Computed values

Within HSE06 (VASP, unrelaxed, k points: 2), B for Ge in the film (site 3, with 5 Ti, 1 Ge and 1 Si as neighbours) at a contact of amorphous Ti0.50(Si,Ge)0.50 on Si0.5Ge0.5, sample 13 is found to have a bulk-to-site segregation energy of -0.57 eV and a change in electron barrier height (ΔΦ_B,n) of 0.086 eV.
Ga for Ge in the film (site 11, with 4 Ti, 2 Ge and 1 Si as neighbours) at a contact of amorphous Ti0.50(Si,Ge)0.50 on Si0.5Ge0.5, wide sample 4 was studied in HSE06 + SOC, where its bulk-to-site segregation energy equals -0.92 eV and its change in electron barrier height (ΔΦ_B,n) equals 0.014 eV.
Within HSE06 + SOC, sample 20 of the contact of amorphous Ti0.50Si0.50 on silicon with Si replaced by B at plane 4, site 2 (4 Si neighbours) is found to have a bulk-to-site segregation energy of -0.37 eV and a change in electron barrier height (ΔΦ_B,n) of 1.011 eV.
P for Si in plane 2 (site 3, with 1 Ti, 3 Ge and 1 Si as neighbours) at a contact of amorphous Ti0.33(Si,Ge)0.67 on Si0.5Ge0.5, sample 4 was studied in HSE06 + SOC, where its bulk-to-site segregation energy equals -0.59 eV and its change in electron barrier height (ΔΦ_B,n) equals -0.298 eV.
the phosphorus dopant replacing silicon at site 8 of atomic plane 5 (coordinated by 4 Si) at the interface between silicon and amorphous Ti0.50Si0.50, wide sample 1 was studied in r2SCAN (our DFT code, unrelaxed), where its bulk-to-site segregation energy equals -0.19 eV and its change in electron barrier height (ΔΦ_B,n) equals -0.370 eV.
wide sample 4 of the Si/amorphous Ti0.50Si0.50 junction with Si replaced by As at site 8 of the film (coordination shell of 4 Ti and 5 Si) was studied in HSE06 + SOC, where its bulk-to-site segregation energy equals -0.93 eV and its change in electron barrier height (ΔΦ_B,n) equals 0.022 eV.